Simulation summary

Ir(111) carrying one adatom, reaction Ir(HCOO)* + HCOOH(g) → Ir(HCOO)2* + 0.5 H2(g) at the added Ir atom (originally bonded to 3 Ir), 1.59 nm² slab cell | RPBE//r2SCAN+rVV10 (remark: not checked against measurements) | reaction energy of ligand uptake -0.26 eV
In-deficient site (V_In) with added H close to the a-HfO2/a-In3GaZn2O8 interface, d_int = 3.2 Å (in a-In3GaZn2O8, from interface #1) | DFT-HSE06 (remark: one site in one model; this method missed its lab check) | A_iso(17O) of the atom with the highest spin population, q = -1 -75.6 MHz
[Ta(OH)3(H2O)3]²⁺ complex in water, distorted octahedral, S = 0 | ωB97M-V/SMD//B3LYP-D4 with no outer waters | IAO-derived charge on the tantalum atom 2.05 e | ⟨q_IAO⟩ of the H₂O ligands 0.25 e | average intrinsic atomic orbital (IAO) charge per OH ligand -0.26 e | charge of the most positive hydrogen atom in the intrinsic atomic orbital basis 0.462 e
wurtzite-type AlN with lanthanum substituted on 16.7% of the cation sites, (0001)-oriented film at +2% epitaxial strain, biaxial, one Al40La8N48 special quasirandom structure, uniform switching through the hexagonal layered (h-BN-type) phase | r2SCAN+rVV10 | average relative displacement of anions and cations on polarization reversal 1.147 Å | path-averaged effective charge of an anion -3.01 e
4H-SiC (space group P63mc), N on C's site next to a vacancy of Si, 4H polytype, charge 0, spin 3/2, on the hexagonal site of C and the quasi-cubic site of Si, about Cs symmetry, nucleus: Si with 4 C at 1.85 to 1.89 Å, 1.85 Å from the atom with the most spin, mean of 4 alike | DD-PBE0 on HSE06 geometries (remark: a state with opposed spins is lower; not HSE06's ground state; the isotropic part lacks core polarization) | isotropic part of the ²⁹Si hyperfine tensor 9.96 MHz | b(²⁹Si) (A∥ = a + 2b) 0.23 MHz
RuB2 (space group Pmmn) | rev-vdW-DF2 (remark: not checked against measurements; has imaginary modes) | E_f -0.3 eV per atom
gaseous TiBr3, name: titanium tribromide | PBE0-D3(BJ)//ωB97X-D3(BJ) (remark: not checked against measurements) | adiabatic ionisation potential (AIP) 8.69 eV | vertical first electron affinity 1.87 eV | electron affinity (adiabatic) 2.25 eV | vertical photodetachment energy of the anion 2.68 eV
InGaZnO4 in the amorphous phase, O atom (bonded to 1 In, 1 Ga and 2 Zn; 2.64 Å from the defect) at an O vacancy holding two H (charge 0; as two H on metals; the missing O was bonded to 1 Ga and 3 Zn; nearest metals Zn at 1.7 Å, Zn at 1.9 Å, Zn at 2.5 Å, Ga at 3.1 Å and In at 3.4 Å) | HSE06 on r2SCAN geometries (remark: such values missed their lab check; a learned potential made the glass; the sign means little, as η is near 1) | ¹⁷O C_Q -2.00 MHz
Ga2O3 in the amorphous phase, O atom (neighbours Ga at 1.81 Å (which has 3 O), Ga at 1.89 Å (4 O), Ga at 1.97 Å (6 O); 2.83 Å from the defect) at an O vacancy (charge 0; the missing O was bonded to 3 Ga; nearest metals Ga at 1.3 Å, Ga at 1.8 Å, Ga at 1.9 Å, Ga at 3.2 Å and Ga at 3.4 Å) | HSE06 on r2SCAN geometries (remark: such values missed their lab check; a learned potential made the glass; includes a lasting rearrangement of the glass) | ¹⁷O C_Q 4.86 MHz | EFG asymmetry parameter η 0.36
ZrO2(-111) (monoclinic, clean surface), surface Zr atom (bonded to 6 O, and to F of the adsorbate; 1.6 Å below the adsorbate-free surface's top heavy atom; one of 3 alike) beside reacted NF3 (split into NO (with O from the slab, with no bond to the surface) and 3 × F (on Zr)), adsorbed at an areal density of 0.75/nm² | PBEsol ΔSCF on r2SCAN+rVV10 geometries (remark: its lab check passed, but had no case like this; other products may be lower; less sure for a transition metal in a compound) | zirconium 3d5/2 core-electron binding energy shift (ΔCEBE) from the same level in the substrate 0.20 eV
isolated neutral K–Ag atom pair, zero of energy at infinitely separated atoms, lowest electronic state obtained | scalar-relativistic PBE0 (remark: not checked against measurements) | interatomic potential at 2 Å 1.543 eV | interatomic potential at 2.2 Å 0.062 eV | interatomic potential at 2.4 Å -0.734 eV
3R-MoS2, substitutional Sn on the S site (SnS), site 3a, first coordination shell 3 × Mo, average site–Mo distance 2.40 Å | DFT-HSE06 | (0/-1) acceptor level above the valence band 0.50 eV | (0/-1) acceptor level below the conduction band 0.84 eV | (-1/-2) double acceptor level above the valence band 0.85 eV | (-1/-2) double acceptor level below the conduction band 0.49 eV
Ta at the Cu Σ3 (112)[1-10] symmetric tilt GB (fcc), 0.63 nm² per solute atom | RPBE (remark: only its sign in r2SCAN was checked against measurements) | Rice-Wang embrittlement energy per solute atom, signed negative for embrittlers and positive for cohesion enhancers, solute at its lowest-energy site on either fracture surface 0.11 eV
amorphous SiO2 with an OH coverage of 4.1 nm⁻², etch step (*O)3Si(OH) + HF(g) + NH3(g) → (*O)2SiF(OH) + *OH + NH3(g) (HF breaking the Si-O back bond, with NH3 as the proton's relay), one Si at the site coordinated before the step to O at 1.60, 1.63, 1.64 and 1.64 Å, 1.45 nm² simulation cell | RPBE//r2SCAN+rVV10 (remark: not checked against measurements; one patch of a glass that a learned potential made; one site of one small amorphous model; the surface is metastable, as it has a lower form) | E_coads of both molecules before reaction (negative if bound) -1.20 eV | E_rxn, isolated reactants to isolated products -0.24 eV | reaction energy from the separated reactants to the separated products, at the best site found -1.27 eV | reaction energy from the separated reactants to the adsorbed products, before desorption -0.60 eV
Al (space group Fm-3m), O trapped at a vacancy, vacancies in equilibrium, under 1 bar of O2, if no compound forms | r2SCAN+rVV10 on rescaled r2SCAN geometries (remark: not checked against measurements; beyond the dilute limit, so only a formal value) | log₁₀ c_eq (dissolved O atoms per host atom, T = 100 °C) 35.5 | log₁₀ c_eq (dissolved O atoms per host atom, T = 400 °C) 18.0 | log₁₀ c_eq (dissolved O atoms per host atom, T = 800 °C) 9.9
D022 Al3Ti, r2SCAN-relaxed structure | HSE06 + Boltzmann transport with a constant mean free path (remark: the same calculation in r2SCAN missed its lab check) | apparent carrier concentration from the magnitude of the mean Hall coefficient at 295 K 2.77 ×10²² cm⁻³ | μ_Hall/ℓ (T = 295 K, MFP ℓ in nm) 1.56 cm² V⁻¹ s⁻¹